When AgK2Li3O8V2 (P-4) is calculated with DFT (PBEsol), the formation energy is -2.11 eV per atom.
When a 2D form of Cu2HfSe3 (copper hafnium selenide) (P21/m) (number of layers: 1) is calculated with r²SCAN+D3(BJ), the electron affinity is 4.33 eV.
We ran HISS on the (100) facet of SrCuO2 (strontium copper oxide) (Cmcm) (8.9 Å slab) and found that its work function is 2.74 eV.
We ran HISS on the point defect V_Si (q = 0) (next to 3 Hf and 6 Pd) in HfPdSi (hafnium palladium silicide) (P31m) (simulation box of 27 atoms) (remark: doubtful: the average over energy may be far from the value at the Fermi level itself, and can even change the other way) and found that its density of states within about 0.4 eV of the Fermi level is 0.234 states/eV per atom.
When the point defect N_C (site 4 of 4) in C3GeSi3Sn (C2) (substituted fraction x = 1/12) is calculated with DFT (PBEsol), the calculated gap between filled and empty levels is 0.000 eV.
When the point defect W_Co in Co3Si (cobalt silicide) (P63/mmc) (substituted fraction x = 1/18) is calculated with DFT-LDA, the density of states within about 0.4 eV of the Fermi level is 1.236 states/eV per atom.
We ran DFT (r2SCAN) on a neutral Zr-on-Sb antisite (next to 3 Ti and 3 Zr) in ZrTi3Sb2P2 (P3m1) (32-atom cell) and found that its density of states within about 0.4 eV of the Fermi level is 0.562 states/eV per atom.
We ran DFT (PBEsol) on the (110) facet of Sc2PdCu2 intermetallic (I4/mmm) (11.6 Å slab) and found that its density of states within about 0.2 eV of the Fermi level is 0.600 states/eV per atom.
When VCdI4 (C2/m) is calculated with rVV10, the volume is 34.5 Å³ per atom.
We ran r²SCAN+SOC on the point defect C_i (q = 0) in Pd9AgSn2 intermetallic (P4/mmm) (simulation box of 24 atoms) and found that its density of states within about 0.4 eV of the Fermi level is 0.480 states/eV per atom.
We ran PET-OMAD-S (machine-learned potential) on MgWSe4 (magnesium tungsten selenide) (P2/c) and found that its bulk modulus is 55 GPa.
We ran DFT (PBEsol) on the (010) facet of Pd3Au2Al intermetallic (Cmmm) (12.4 Å slab) and found that its surface energy is 1.67 J/m².